Computed values

cadmium telluride | revTPSS | orientation-averaged shear modulus G: 13.0 GPa | aggregate Young's modulus: 35.0 GPa | Poisson's ratio (polycrystalline average): 0.345 | elastic stiffness c11: 48.0 GPa | elastic stiffness c12: 32.4 GPa | elastic stiffness c13: 32.4 GPa; vs measured: shear modulus = 14 GPa (polycrystal, 298 K), Young's modulus = 37 GPa (zincblende), Poisson's ratio = 0.41 (zincblende), C11 = 55.7 GPa (zincblende, 77 K), C12 = 36.5 GPa (single crystal, 293 K, ultrasonic)